Relaxed structures from a DFT study of these cases:
- an N vacancy with added 2 H near the interface of Si3N4 on Si(001)
- an N vacancy near the interface of Si3N4 on Si(001)

They can include metastable forms and reference structures, such as a clean host or a free molecule. Learned potentials proposed many of the starting structures, and made any amorphous part.

A periodic cell (H20N71Si163, charge +1), relaxed in r2SCAN:
254
Lattice="11.5491 0 0 0 11.5491 0 0.5542 0.4135 28.1478" pbc="T T T"
N 6.873 3.516 0.03
N 11.419 4.981 0.057
Si 6.586 8.941 0.074
N 6.577 10.633 0.133
H 0.132 5.944 0.231
N 4.056 3.894 0.464
N 4.172 0.223 0.566
Si 9.743 0.445 0.802
Si 9.958 4.522 0.986
Si 9.739 8.456 1.003
Si 2.494 3.433 1.143
Si 5.656 3.787 1.222
Si 2.562 11.514 1.234
Si 2.813 7.725 1.324
Si 5.656 11.414 1.42
Si 5.209 7.83 1.552
Si 9.982 2.354 2.23
Si 2.13 5.659 2.335
Si 9.785 6.37 2.372
Si 5.887 5.805 2.51
Si 9.637 10.207 2.493
Si 5.998 1.915 2.591
Si 2.163 9.639 2.575
Si 2.266 1.794 2.711
Si 5.713 9.679 2.935
Si 8.039 2.168 3.733
Si 0.192 6.059 3.702
Si 0.205 2.151 3.801
Si 7.876 6.056 3.766
Si 0.101 9.896 3.774
Si 3.962 5.779 3.885
Si 7.821 9.863 3.956
Si 4.142 1.938 4.06
Si 3.833 9.745 4.222
Si 0.172 4.119 5.113
Si 7.918 4.091 5.117
Si 0.155 7.937 5.14
Si 0.153 0.233 5.206
Si 7.88 0.282 5.233
Si 7.842 7.897 5.237
Si 4.03 3.939 5.301
Si 3.933 7.711 5.318
Si 3.989 0.133 5.498
Si 9.812 4.08 6.518
Si 9.792 0.199 6.608
Si 2.045 4.051 6.566
Si 6.001 4.052 6.557
Si 2.002 7.869 6.612
Si 5.914 7.859 6.595
Si 9.793 7.88 6.552
Si 1.996 0.223 6.696
Si 5.994 0.206 6.688
Si 9.781 2.176 7.918
Si 9.784 5.973 7.935
Si 2.01 2.179 7.989
Si 5.947 2.172 7.978
Si 2.022 5.957 7.956
Si 5.937 5.955 7.955
Si 2.036 9.79 7.979
Si 5.943 9.778 7.975
Si 9.777 9.79 7.955
Si 3.977 2.19 9.294
Si 7.874 2.183 9.316
Si 11.652 2.185 9.349
Si 3.972 5.992 9.279
Si 7.853 5.979 9.306
Si 11.679 5.965 9.337
Si 3.985 9.807 9.306
Si 7.851 9.771 9.342
Si 11.682 9.777 9.358
Si 3.969 0.223 10.592
Si 7.845 0.22 10.603
Si 11.668 0.214 10.628
Si 3.952 4.111 10.674
Si 7.833 4.103 10.711
Si 11.671 4.097 10.741
Si 7.828 7.849 10.735
Si 11.685 7.85 10.749
Si 3.969 7.88 10.694
Si 5.898 0.266 11.919
Si 9.747 0.175 11.97
Si 2.053 0.253 11.956
Si 5.862 4.142 12.036
Si 2.064 4.119 12.093
Si 9.746 4.118 12.085
Si 9.748 7.822 12.103
Si 2.076 7.871 12.124
Si 5.869 7.87 12.091
Si 9.741 2.117 13.272
Si 5.806 2.184 13.292
Si 9.738 9.802 13.339
Si 2.019 9.905 13.323
Si 5.919 9.909 13.268
Si 2.077 2.15 13.36
Si 2.09 5.966 13.599
Si 5.827 5.968 13.562
Si 9.745 5.96 13.591
Si 7.767 2.107 14.508
Si 11.656 2.089 14.611
Si 3.991 10.063 14.565
Si 7.806 9.792 14.661
Si 11.644 9.824 14.695
Si 3.961 2.244 14.789
Si 7.753 5.923 14.926
Si 11.706 5.968 14.973
Si 3.97 5.968 15.12
Si 7.753 0.243 15.868
Si 4.03 8.267 15.973
Si 11.566 11.767 16.006
Si 3.954 0.329 16.114
Si 7.756 3.817 16.078
Si 11.653 3.861 16.128
Si 7.72 7.949 16.159
Si 11.763 8.017 16.216
Si 3.94 3.84 16.592
Si 9.578 0.773 17.207
Si 9.684 3.243 17.258
Si 9.701 8.33 17.329
H 9.667 9.84 17.291
Si 1.924 0.277 17.355
Si 5.823 8.582 17.438
Si 2.252 8.749 17.382
Si 5.969 11.765 17.378
Si 6.117 3.241 17.708
Si 1.765 3.371 17.752
N 6.003 10.187 18.163
N 1.994 10.308 18.244
N 1.595 1.68 18.418
N 6.294 1.579 18.515
H 11.567 6.568 18.605
N 5.534 7.46 18.734
N 2.602 7.64 18.675
H 6.229 6.72 18.8
N 9.66 4.051 18.884
H 6.711 10.104 18.896
N 6.542 4.408 18.991
N 1.262 4.51 19.026
N 3.881 5.197 19.417
Si 4.059 6.937 19.418
Si 1.005 7.368 19.361
Si 9.199 11.551 19.422
Si 9.966 8.59 19.626
N 11.668 8.851 19.612
Si 8.127 4.244 19.691
Si 11.222 4.212 19.748
Si 1.323 10.107 19.848
N 10.808 0.334 19.933
Si 0.72 1.298 19.9
Si 7.155 1.159 20.06
N 9.04 9.975 20.146
Si 5.184 4.289 20.199
Si 2.326 5.115 20.271
N 11.789 2.772 20.524
N 7.592 2.785 20.708
H 6.551 3.001 20.849
N 1.561 6.606 20.772
N 1.587 11.63 20.792
H 6.284 8.868 20.901
H 10.873 11.487 20.866
N 9.33 7.693 21.012
H 4.271 9.922 21.042
H 3.044 1.657 21.113
N 2.145 9.349 21.104
N 8.376 5.094 21.164
N 4.095 7.196 21.186
N 10.943 4.987 21.297
N 6.154 0.671 21.442
H 6.461 5.757 21.558
Si 2.549 7.804 21.572
Si 8.485 9.166 21.608
N 5.702 5.088 21.657
Si 9.648 6.143 21.745
N 6.771 9.341 21.66
N 2.966 4.555 21.786
N 4.236 10.436 21.92
Si 11.211 3.357 21.988
Si 2.554 10.766 22.038
N 3.345 1.798 22.078
Si 5.081 1.919 22.072
Si 8.349 3.646 22.069
Si 4.248 5.778 22.223
N 9.729 2.66 22.331
Si 5.867 10.662 22.312
H 11.677 8.795 22.624
Si 2.529 3.197 22.758
H 11.082 11.488 22.82
N 0.848 2.964 23.123
N 11.37 7.953 23.1
N 2.497 7.909 23.222
N 9.034 9.497 23.258
N 9.367 6.388 23.478
N 5.484 1.998 23.782
N 8.05 3.8 23.751
N 2.133 10.666 23.772
N 10.941 11.476 23.824
N 8.263 0.902 23.881
Si 9.129 2.366 23.908
N 4.257 5.918 23.933
Si 9.882 8.055 23.886
Si 1.137 7.344 23.996
N 6.158 10.806 24.029
N 1.358 5.7 24.107
Si 9.275 11.038 24.213
N 3.125 3.496 24.305
H 4.541 7.874 24.277
Si 2.732 9.11 24.407
Si 6.64 0.863 24.479
Si 8.452 5.315 24.538
H 0.623 5.18 24.579
Si 2.859 5.168 24.744
N 4.387 8.763 24.743
Si 0.882 11.456 24.746
Si 0.494 2.677 24.78
N 7.088 6.274 24.907
N 10.334 2.477 25.03
Si 4.496 2.767 25.036
Si 5.538 5.609 25.027
Si 5.627 9.746 25.303
N 1.452 8.326 25.409
N 1.367 1.422 25.468
N 10.138 8.367 25.602
N 5.269 4.097 25.771
N 12.013 3.998 25.872
N 8.852 10.81 25.883
N 9.18 4.837 26.041
N 11.969 10.659 26.139
N 6.617 1.017 26.205
Si 10.372 3.663 26.245
N 3.96 1.707 26.28
N 7.023 8.815 26.299
Si 11.711 8.99 26.308
Si 8.855 9.198 26.394
N 2.851 5.279 26.475
Si 6.804 7.048 26.471
N 4.795 10.575 26.509
N 5.236 6.468 26.585
Si 2.342 1.678 26.913
Si 5.07 0.628 27.002
H 4.118 10.018 27.015
Si 1.451 4.519 27.146
Si 4.476 5.011 27.07
Si 8.037 11.925 27.052
H 10.353 3.206 27.63
Si 8.625 5.046 27.705
N 7.848 6.556 27.695
Si 12.031 11.057 27.82
N 9.072 1.327 27.897
N 2.09 3.133 27.925
H 2.998 8.333 28.039
N 2.071 11.859 27.977
H 7.76 2.959 28.128
H 8.423 7.287 28.102
N 8.864 8.988 28.099
N 11.624 9.241 28.057

A periodic cell (H20N71Si163, charge +1), relaxed in r2SCAN:
254
Lattice="11.5491 0 0 0 11.5491 0 0.5542 0.4135 28.1478" pbc="T T T"
N 6.866 3.543 0.029
Si 6.582 8.966 0.047
N 11.412 5.02 0.087
N 6.56 10.656 0.103
H 0.126 5.981 0.278
N 4.05 3.926 0.466
N 4.167 0.23 0.56
Si 9.723 0.465 0.797
Si 9.939 4.554 0.994
Si 9.738 8.475 0.972
Si 2.49 3.461 1.151
Si 5.652 3.805 1.225
Si 2.56 11.524 1.235
Si 2.821 7.731 1.321
Si 5.655 11.427 1.408
Si 5.219 7.841 1.539
Si 9.971 2.368 2.227
Si 2.132 5.67 2.343
Si 9.778 6.395 2.377
Si 5.889 5.818 2.512
Si 9.636 10.211 2.482
Si 5.996 1.923 2.584
Si 2.168 9.642 2.571
Si 2.268 1.805 2.707
Si 5.72 9.686 2.923
Si 8.036 2.163 3.733
Si 0.189 6.059 3.704
Si 0.202 2.147 3.795
Si 7.876 6.055 3.773
Si 0.102 9.888 3.767
Si 3.967 5.777 3.89
Si 7.826 9.852 3.95
Si 4.145 1.932 4.059
Si 3.842 9.737 4.216
Si 0.176 4.11 5.112
Si 7.922 4.082 5.12
Si 0.161 7.93 5.142
Si 0.16 0.223 5.199
Si 7.887 0.269 5.229
Si 7.846 7.89 5.243
Si 4.039 3.93 5.303
Si 3.942 7.705 5.32
Si 3.998 0.122 5.495
Si 9.819 4.059 6.519
Si 9.8 0.177 6.603
Si 2.053 4.033 6.566
Si 6.01 4.032 6.564
Si 5.921 7.838 6.603
Si 2.011 7.851 6.615
Si 9.801 7.861 6.554
Si 2.005 0.201 6.691
Si 6.003 0.184 6.688
Si 9.796 2.148 7.917
Si 9.796 5.949 7.937
Si 5.962 2.145 7.983
Si 2.023 2.152 7.987
Si 2.034 5.934 7.96
Si 5.95 5.93 7.964
Si 2.049 9.768 7.981
Si 5.954 9.755 7.98
Si 9.79 9.767 7.955
Si 7.893 2.145 9.319
Si 11.668 2.146 9.349
Si 3.989 2.152 9.296
Si 7.87 5.945 9.314
Si 11.69 5.931 9.341
Si 3.985 5.956 9.288
Si 7.866 9.736 9.345
Si 3.998 9.773 9.311
Si 11.695 9.745 9.358
Si 3.988 0.184 10.6
Si 7.869 0.18 10.608
Si 11.688 0.175 10.634
Si 3.967 4.067 10.681
Si 7.862 4.061 10.715
Si 11.688 4.054 10.741
Si 3.985 7.843 10.703
Si 7.849 7.814 10.743
Si 11.697 7.816 10.751
Si 5.922 0.218 11.921
Si 2.074 0.196 11.966
Si 5.888 4.089 12.03
Si 9.771 11.667 11.98
Si 2.076 4.066 12.1
Si 9.775 4.064 12.098
Si 2.086 7.823 12.125
Si 5.89 7.827 12.098
Si 9.767 7.781 12.117
Si 5.841 2.132 13.295
Si 9.771 2.054 13.284
Si 2.032 9.845 13.337
Si 5.948 9.866 13.278
Si 2.091 2.091 13.368
Si 9.767 9.754 13.37
Si 2.094 5.916 13.598
Si 5.856 5.906 13.553
Si 9.784 5.91 13.597
Si 7.797 2.041 14.524
Si 11.678 1.996 14.633
Si 4.012 9.986 14.566
Si 7.826 9.735 14.687
Si 11.675 9.746 14.736
Si 3.991 2.182 14.778
Si 7.786 5.867 14.91
Si 11.732 5.924 15.009
Si 3.986 5.915 15.088
Si 7.816 11.742 15.909
Si 4.098 8.178 15.964
Si 3.949 0.262 16.097
Si 7.841 3.767 16.072
Si 11.663 3.783 16.118
Si 11.592 11.682 16.056
Si 7.794 7.866 16.156
Si 11.826 7.965 16.29
Si 3.917 3.799 16.553
H 9.608 9.798 17.113
Si 9.621 0.67 17.3
Si 9.736 3.148 17.305
Si 5.967 11.607 17.314
Si 9.744 8.319 17.362
Si 5.896 8.445 17.431
Si 2.375 8.632 17.421
Si 1.951 11.733 17.409
Si 6.103 3.349 17.608
Si 1.742 3.27 17.751
N 6.036 10.065 18.143
N 2.175 10.222 18.271
N 6.091 1.491 18.542
N 1.555 1.585 18.499
N 2.799 7.355 18.559
N 5.66 7.29 18.709
H 6.787 10.025 18.842
H 5.144 1.529 18.939
N 9.739 3.984 18.908
H 6.46 6.7 18.909
H 11.642 7.076 18.924
N 6.581 4.282 19.007
N 1.306 4.48 18.975
Si 4.212 6.718 19.397
N 11.252 9.716 19.422
N 4.029 4.963 19.494
Si 9.183 11.556 19.536
Si 1.379 7.365 19.578
Si 9.894 8.805 19.638
Si 8.179 4.116 19.719
Si 11.29 4.215 19.767
Si 1.256 10.098 19.79
Si 0.616 1.28 20.02
Si 7.187 1.193 20.181
N 8.73 10.015 20.16
N 10.501 0.823 20.262
Si 5.343 4.057 20.324
Si 2.447 4.891 20.264
N 1.826 8.749 20.568
N 7.648 2.755 20.736
N 0.431 2.85 20.652
H 4.027 10.177 20.848
N 1.56 11.534 20.82
N 1.773 6.336 20.85
H 10.149 1.49 20.956
N 9.32 7.766 21.005
H 2.986 1.803 21.121
N 8.382 5.102 21.128
H 6.112 8.669 21.072
N 4.237 7.082 21.186
N 10.954 5.049 21.278
N 6.067 0.62 21.429
Si 2.676 7.692 21.542
H 6.561 5.571 21.64
Si 8.351 9.162 21.622
Si 9.624 6.184 21.698
N 3.09 4.356 21.806
N 5.782 4.926 21.76
N 6.615 9.23 21.759
N 4.036 10.431 21.837
Si 5.113 1.981 22.009
Si 11.238 3.475 22.041
N 3.242 1.645 22.105
Si 8.294 3.655 22.057
Si 4.322 5.657 22.228
Si 2.65 11.399 22.186
Si 5.724 10.605 22.282
N 9.762 2.768 22.375
H 11.622 8.739 22.43
H 11.068 11.461 22.789
Si 2.493 3.17 22.852
N 11.353 7.982 23.048
N 2.479 8.078 23.122
N 0.827 3.021 23.207
N 8.977 9.527 23.246
N 9.338 6.419 23.445
N 5.445 2.037 23.747
N 8.24 0.943 23.84
N 8.021 3.826 23.759
Si 9.863 8.091 23.837
N 2.161 10.87 23.793
N 10.92 11.508 23.797
Si 9.115 2.414 23.921
N 4.24 5.928 23.924
Si 1.154 7.441 23.922
N 6.064 10.849 23.984
N 1.391 5.79 24.087
H 4.498 7.932 24.209
Si 9.249 11.069 24.173
Si 2.726 9.246 24.325
Si 6.607 0.89 24.429
N 3.103 3.507 24.369
H 0.62 5.293 24.526
Si 8.433 5.35 24.516
N 4.361 8.821 24.678
Si 11.996 2.738 24.845
Si 2.849 5.204 24.759
Si 0.825 11.542 24.767
N 7.068 6.309 24.893
Si 5.525 5.638 25.026
N 10.294 2.511 25.078
Si 4.5 2.793 25.056
N 1.448 8.45 25.318
Si 5.606 9.774 25.28
N 1.324 1.486 25.515
N 10.138 8.407 25.559
N 5.265 4.129 25.783
N 8.829 10.845 25.848
N 11.972 4.085 25.89
N 9.149 4.896 26.039
N 11.925 10.719 26.141
N 6.593 1.027 26.164
N 3.95 1.721 26.284
Si 10.333 3.727 26.266
N 7.011 8.848 26.27
Si 11.7 9.042 26.265
Si 8.85 9.232 26.355
N 2.838 5.326 26.487
Si 6.789 7.085 26.453
N 4.771 10.583 26.497
N 5.216 6.509 26.573
Si 2.333 1.714 26.933
Si 8.022 0.402 27.021
Si 5.059 0.632 26.994
H 4.102 10.019 27.006
Si 4.467 5.051 27.077
Si 1.434 4.568 27.162
H 10.314 3.253 27.645
Si 8.602 5.092 27.705
N 7.815 6.596 27.694
Si 12.019 11.084 27.825
N 9.055 1.342 27.885
N 2.08 3.174 27.927
H 2.997 8.328 28.036
N 11.627 9.257 28.027
N 2.06 11.886 27.983
H 7.761 2.989 28.122
H 8.405 7.326 28.083
N 8.864 9.018 28.063

A periodic cell (H20N71Si163, charge +1), relaxed in r2SCAN:
254
Lattice="11.5491 0 0 0 11.5491 0 0.5542 0.4135 28.1478" pbc="T T T"
N 6.864 3.543 0.023
Si 6.582 8.967 0.04
N 11.409 5.021 0.083
N 6.568 10.657 0.109
H 0.113 5.985 0.262
N 4.045 3.932 0.462
N 4.169 0.24 0.56
Si 9.729 0.464 0.793
Si 9.936 4.553 0.985
Si 9.738 8.476 0.963
Si 2.486 3.461 1.143
Si 5.648 3.805 1.216
Si 2.561 11.527 1.228
Si 2.82 7.728 1.316
Si 5.655 11.428 1.406
Si 5.218 7.841 1.532
Si 9.971 2.367 2.221
Si 2.128 5.667 2.337
Si 9.775 6.392 2.371
Si 5.887 5.816 2.505
Si 9.637 10.209 2.478
Si 5.995 1.924 2.579
Si 2.167 9.64 2.563
Si 2.267 1.805 2.701
Si 5.717 9.684 2.919
Si 8.037 2.16 3.727
Si 0.186 6.053 3.698
Si 0.202 2.143 3.79
Si 7.875 6.049 3.767
Si 0.102 9.882 3.761
Si 3.965 5.771 3.884
Si 7.825 9.846 3.944
Si 4.144 1.928 4.054
Si 3.84 9.732 4.212
Si 0.175 4.105 5.108
Si 7.922 4.077 5.116
Si 0.16 7.924 5.137
Si 0.159 0.217 5.194
Si 7.886 0.264 5.224
Si 7.844 7.884 5.237
Si 4.038 3.925 5.299
Si 3.941 7.698 5.314
Si 3.996 0.116 5.49
Si 9.819 4.05 6.516
Si 9.8 7.852 6.548
Si 9.799 0.169 6.598
Si 2.052 4.025 6.562
Si 6.009 4.023 6.559
Si 2.01 7.841 6.61
Si 5.919 7.83 6.598
Si 2.003 0.193 6.688
Si 6.002 0.176 6.683
Si 9.796 2.138 7.914
Si 9.796 5.941 7.932
Si 2.022 2.144 7.983
Si 5.961 2.136 7.979
Si 2.034 5.926 7.957
Si 5.949 5.921 7.959
Si 5.953 9.745 7.974
Si 2.048 9.758 7.976
Si 9.789 9.757 7.95
Si 3.988 2.141 9.293
Si 7.893 2.133 9.315
Si 11.668 2.132 9.348
Si 3.984 5.945 9.284
Si 7.87 5.934 9.309
Si 11.689 5.92 9.338
Si 7.865 9.724 9.339
Si 3.997 9.761 9.306
Si 11.694 9.731 9.354
Si 3.988 0.171 10.595
Si 7.87 0.166 10.603
Si 11.692 0.158 10.632
Si 11.687 4.043 10.738
Si 3.965 4.056 10.677
Si 7.862 4.05 10.71
Si 3.984 7.831 10.7
Si 7.848 7.802 10.738
Si 11.694 7.802 10.751
Si 5.922 0.201 11.915
Si 5.887 4.075 12.025
Si 9.773 11.65 11.974
Si 2.078 11.724 11.966
Si 2.074 4.051 12.097
Si 9.773 4.052 12.095
Si 2.086 7.809 12.122
Si 5.89 7.813 12.094
Si 9.762 7.766 12.118
Si 9.778 2.039 13.273
Si 5.841 2.116 13.286
Si 2.037 9.825 13.344
Si 5.952 9.851 13.275
Si 2.088 2.073 13.36
Si 9.77 9.74 13.368
Si 5.854 5.892 13.549
Si 2.086 5.901 13.595
Si 9.777 5.894 13.602
Si 7.802 2.016 14.506
Si 11.679 1.981 14.63
Si 4.024 9.954 14.573
Si 7.829 9.722 14.684
Si 11.676 9.733 14.738
Si 3.99 2.154 14.767
Si 7.775 5.851 14.918
Si 11.727 5.916 15.01
Si 3.984 5.893 15.08
Si 7.823 11.729 15.908
Si 4.093 8.144 15.98
Si 3.94 0.238 16.093
Si 7.838 3.73 16.066
Si 11.664 3.774 16.108
Si 11.59 11.669 16.057
Si 7.8 7.858 16.16
Si 11.823 7.956 16.296
Si 3.901 3.775 16.535
H 9.602 9.796 17.101
Si 9.621 0.658 17.309
Si 9.742 3.133 17.297
Si 5.961 11.589 17.297
Si 9.743 8.322 17.372
Si 5.902 8.43 17.437
Si 2.369 8.627 17.431
Si 1.944 11.723 17.415
Si 6.071 3.218 17.556
Si 1.736 3.257 17.749
N 6.046 10.058 18.143
N 2.166 10.212 18.276
N 6.073 1.52 18.526
N 1.551 1.585 18.483
H 6.358 5.274 18.615
N 2.804 7.333 18.55
N 5.685 7.276 18.749
H 6.798 10.032 18.842
H 5.132 1.527 18.944
N 9.753 3.999 18.889
H 11.638 7.065 18.933
N 6.571 4.323 18.965
N 1.318 4.484 18.96
Si 4.201 6.715 19.418
H 6.438 7.314 19.431
N 11.235 9.737 19.424
N 4.039 4.957 19.486
Si 1.385 7.334 19.576
Si 9.884 8.823 19.647
Si 9.201 11.565 19.554
Si 8.224 4.139 19.715
Si 11.306 4.226 19.762
Si 1.245 10.102 19.808
Si 0.655 1.288 20.034
Si 7.188 1.204 20.215
N 8.715 10.031 20.173
N 10.519 0.844 20.255
Si 2.458 4.863 20.268
Si 5.237 3.979 20.43
N 1.807 8.726 20.549
N 0.431 2.868 20.638
N 7.608 2.808 20.685
H 4.024 10.205 20.847
N 1.554 11.528 20.82
H 10.166 1.512 20.946
N 1.8 6.316 20.851
N 9.299 7.774 20.998
N 8.377 5.129 21.111
N 4.253 7.093 21.191
N 10.951 5.062 21.267
H 6.011 8.536 21.322
N 6.059 0.629 21.434
Si 2.675 7.698 21.54
H 6.566 5.55 21.612
Si 8.335 9.166 21.63
Si 9.633 6.201 21.699
N 3.138 4.326 21.793
N 5.779 4.926 21.773
N 6.601 9.232 21.775
N 4.029 10.441 21.84
Si 11.242 3.479 22.035
Si 8.271 3.677 22.046
Si 4.992 1.902 22.058
N 3.263 1.608 22.237
Si 4.32 5.66 22.246
Si 2.682 11.499 22.181
N 9.744 2.782 22.338
Si 5.708 10.611 22.288
H 11.623 8.759 22.446
Si 2.53 3.078 22.82
H 11.073 11.452 22.788
N 11.346 7.978 23.031
N 2.476 8.081 23.114
N 0.837 3.017 23.186
N 8.979 9.535 23.243
N 9.333 6.429 23.439
N 8.02 3.84 23.743
N 8.243 0.951 23.835
N 5.485 2.073 23.759
Si 9.863 8.1 23.835
N 2.143 10.87 23.777
N 10.917 11.514 23.793
Si 9.116 2.423 23.896
N 4.232 5.943 23.93
Si 1.151 7.444 23.916
N 6.055 10.871 23.989
N 1.386 5.794 24.067
H 4.472 7.929 24.247
Si 9.252 11.08 24.173
Si 2.712 9.271 24.302
Si 6.611 0.911 24.433
N 3.096 3.517 24.355
H 0.61 5.292 24.488
Si 8.426 5.36 24.512
Si 2.837 5.194 24.747
N 4.347 8.842 24.673
Si 12.01 2.748 24.825
Si 0.83 11.543 24.757
N 7.061 6.317 24.888
N 10.3 2.531 25.045
Si 4.493 2.802 25.045
Si 5.518 5.645 25.029
N 1.441 8.455 25.305
Si 5.595 9.789 25.277
N 1.317 1.491 25.513
N 10.135 8.413 25.553
N 5.257 4.138 25.783
N 8.829 10.851 25.846
N 11.974 4.092 25.878
N 9.146 4.901 26.028
N 11.923 10.724 26.136
N 6.599 1.034 26.173
Si 10.336 3.733 26.245
N 3.949 1.73 26.28
N 7.009 8.854 26.268
Si 11.7 9.048 26.257
Si 8.848 9.238 26.349
N 2.83 5.334 26.48
Si 6.785 7.091 26.451
N 4.779 10.591 26.509
N 5.212 6.518 26.574
Si 2.331 1.719 26.923
Si 8.023 0.406 27.024
Si 5.06 0.645 26.991
H 4.082 10.04 26.993
Si 4.457 5.059 27.072
Si 1.431 4.572 27.154
H 10.308 3.253 27.622
Si 8.599 5.091 27.695
N 7.814 6.597 27.689
Si 12.021 11.086 27.817
N 9.06 1.344 27.886
N 2.075 3.178 27.923
H 2.995 8.322 28.031
N 11.628 9.258 28.021
N 2.061 11.889 27.978
H 7.758 2.989 28.115
H 8.407 7.325 28.075
N 8.863 9.018 28.057
